First-principles data

crystal & space group & case & method & remark & result \\
\hline
BaSnBi2 (001) & Cmcm, #63 & 9.0 Å thick film & DFT (r2SCAN) & - & density of states within about 0.2 eV of the Fermi energy 0.370 states/eV per atom \\
PtTe2 (platinum ditelluride) & P-3m1, #164 & point defect Ti_{Pt}, dopant: Ti, 25% & DFT (LDA) & doubtful: the average over energy may be far from the value at the Fermi level itself, and can even change the other way & density of states within about 0.4 eV of the Fermi energy 0.421 states/eV per atom \\
K2CdGeSe2S2 & C2, #5 & - & DFT-PBEsol & - & mean atomic volume 25 Å³ per atom \\
Sn2Mo2S5Se3 & Cm, #8 & - & HISS & - & calculated minimum direct band gap 1.195 eV \\
Ba5Sb4 (001) & Cmce, #64 & 9.0 Å thick film & PET-OMat-S+D3(BJ) (machine-learned potential) & - & E_surf 0.5 J/m² \\
AgPb4 & Ccce & - & DFT (r2SCAN) & - & mean atomic volume 29 Å³ per atom \\
KLaSSe (11-20) & R3m, #160 & 6.5 Å thick film & GAM & doubtful: it includes the strain energy of another functional's geometry & E_surf 0.6 J/m² \\
NaMgSb & P4/nmm & Cd substituting for Na, 6.25% Cd & DFT (r2SCAN) & doubtful: the moment doesn't fit the electron count, so bands are partly filled on this k-mesh & net spin magnetization integrated over the cell 0.750 μB; maximum local spin moment 0.196 μB \\
CdHgS2 (100) & Pna2_1, #33 & 14.3 Å thick film & hybrid DFT (HSE06) & - & E_surf 0.3 J/m² \\
HfSn2SiO8 & Immm, #71 & - & DFT (r2SCAN) & - & effective mass of electrons 0.33 m_0 \\
ZrTe (zirconium monotelluride) & P-6m2, #187 & point defect W_{Zr}, 1 out of 18 & r2SCAN-L & - & density of states within about 0.4 eV of the Fermi energy 0.411 states/eV per atom \\
TaMo3 & P-1, #2 & point defect W_{Mo} (site 3 of 4), 1 out of 24 & r2SCAN+SOC & - & density of states within about 0.4 eV of the Fermi energy 0.460 states/eV per atom \\
La4Ni3Pt3Mn2Si8 & C2, #5 & - & DFT (r2SCAN) & - & heat of formation -0.9 eV per atom \\
RbLiH2BrCl3 & P1, #1 & - & DFT-PBEsol & - & heat of formation -1.2 eV per atom \\
Ga2AlN3 & P-4m2, #115 & neutral point defect V_{N} (site 2 of 3), 48-atom supercell & DFT (r2SCAN) & doubtful: the moment doesn't fit the electron count, so bands are partly filled on this k-mesh & net spin magnetization integrated over the cell 0.555 μB; maximum local spin moment 0.050 μB \\
RuPtNi2 & P4/mmm, #123 & - & DFT-PBEsol & - & bulk modulus K 275 GPa \\
Al3InN4 & Pm-3m & - & SevenNet-0 (machine-learned potential) & - & Debye characteristic temperature from elastic data 664.2 K \\
LaIrIn2 & Cmcm & (010) surface, 10.2 Å film & DFT-PBEsol & - & work function 3.2 eV \\
Cs2Mn3Te4 & Ibam & As substituting for Te, 1 in 16 & DFT (r2SCAN) & not the ground state & substitutional energy 1.4 eV \\
KSeO4 & P-1 & - & DFT (r2SCAN) & - & heat of formation -1.0 eV per atom \\
RuCo4Ni (110) & Amm2, #38 & 4.3 Å thick film & DFT (r2SCAN) & - & work function 4.5 eV \\
LiBaBi & P6_3/mmc, #194 & point defect S_{Bi}, 1 out of 8 & hybrid DFT (HSE06) & - & calculated widest band gap in the vicinity of the Fermi level 1.098 eV; calculated HOMO-LUMO gap 0.000 eV \\
L12 MnPt3 & Pm-3m, #221 & point defect Co_{Mn}, dopant: Co, 25% & DFT-PBEsol & - & density of states within about 0.4 eV of the Fermi energy 1.001 states/eV per atom; spin polarization near EF -4.08 %; net spin magnetization integrated over the cell 15.47 μB; maximum local spin moment 3.762 μB \\
TiTa2Nb2C4 & Cm, #8 & - & hybrid DFT (HSE06) & - & density of states within about 0.4 eV of the Fermi energy 0.309 states/eV per atom \\